First-principles data

An S atom (bonded to H and C, and to Ga of the surface) of intact adsorbed EtSH on pristine GaN(10-10) (at a coverage of 1.01/nm²) was studied in HSE06 ΔSCF on r2SCAN+rVV10 geometries (remark: not checked against measurements; at best metastable, as a reacted form is lower), where its S 2p3/2 core-level shift relative to S bonded to H and C in gas-phase ethanethiol equals 0.27 eV. Within r2SCAN ΔSCF on r2SCAN+rVV10 geometries, an S atom (in C6H17HfN2S; bonded to H and Hf; accepting an H bond from O) of the adsorbed product of the step O-Hf(NEtMe)3* + H2S → O-Hf(NEtMe)2(SH)* + HNEtMe (earlier: Hf(NEtMe)4 binds at O-H and loses NEtMe as HNEtMe) on (101)-oriented α-cristobalite SiO2 with a single-silanol surface concentration of 4.9 × 10¹⁴ cm⁻² (at a coverage of 0.61/nm²) (remark: not checked against measurements; the product may have lower forms) is found to have a S 2p3/2 binding energy shift relative to S bonded to 2 H in gas-phase H2S of -2.70 eV, an initial-state part of BE(S 2p3/2) − BE(2p3/2 of S bonded to 2 H in H2S gas) of -0.76 eV and a final-state relaxation contribution to the S 2p3/2 chemical shift from sulfur bonded to 2 hydrogen atoms in the free H2S molecule of -1.94 eV. Within all-electron r2SCAN ΔSCF on r2SCAN+rVV10 geometries, an S atom (bonded to 2 C) of gaseous diethyl sulfide (Et2S) (isolated-molecule calculation) is found to have a S 2p3/2 binding energy shift relative to S bonded to 2 H in gas-phase H2S of -1.75 eV. Within PBEsol ΔSCF on r2SCAN+rVV10 geometries, an S atom (bonded to H and C, and to Ti of the surface; donating an H bond to O) of intact adsorbed BuSH on clean anatase TiO2(101) surface (at a coverage of 0.86/nm²) (remark: not checked against measurements) is found to have a core-level S 2p3/2 binding-energy shift (relative to S bonded to H and C in gaseous BuSH) of -0.25 eV. Within r2SCAN ΔSCF on r2SCAN+rVV10 geometries, an S atom (in SH; bonded to H, and to 3 La of the surface) of reacted H2S (split into SH (on La) and H (on O)) on bare (0001)-oriented slab of hexagonal La2O3 (at a coverage of 0.83/nm²) (remark: not checked against measurements; other products may be lower; a little less sure, as it converged slowly) is found to have a S 2p3/2 binding energy shift relative to S bonded to 2 H in gas-phase H2S of -4.13 eV and a final-state relaxation contribution to the S 2p3/2 chemical shift from sulfur bonded to 2 hydrogen atoms in the free H2S molecule of -2.49 eV. An S atom (in C2H5S; bonded to C, and to 3 Y of the surface) of reacted EtSH (split into C2H5S (on Y) and H (on O)) on bare bixbyite Y2O3(111) (coverage 0.52 per nm²) was studied in HSE06 ΔSCF on r2SCAN+rVV10 geometries (remark: not checked against measurements; other products may be lower), where its S 2p3/2 core-level shift relative to S bonded to H and C in gas-phase ethanethiol equals -2.87 eV.